Computed values

r2SCAN gives the (010) surface of B5P2AsSb2 (Imm2) (5.1 Å film) an average distance from each atom to its closest neighbor of 2.025 angstrom and a min. internuclear distance of 1.875 angstrom.